Crystal, Space group, observed, Theory, Result
hematite (Fe2O3), -, "density = 5.24 g/cm³ (hexagonal), cohesive energy = 2404.3 kJ/mol (standard enthalpy of atomisation at 298 K)", r2SCAN, density 5.32 g/cm³; energy above competing phases -80 meV/atom; cohesive energy 5.26 eV/atom
tetragonal intermetallic Cu4Be, I4/mmm, -, r2SCAN, density 8.18 g/cm³; energy above competing phases 13 meV/atom; cohesive energy 3.91 eV/atom; states at Fermi level 0.28 per eV per atom
monoclinic Ca2Hf3O8 (calcium hafnium oxide), C2/m, -, r2SCAN, density 6.75 g/cm³; energy above competing phases 62 meV/atom; cohesive energy 7.16 eV/atom
TmPdGa, Pnma, -, r2SCAN, density 10.15 g/cm³; energy above competing phases -41 meV/atom; states at Fermi level 0.51 per eV per atom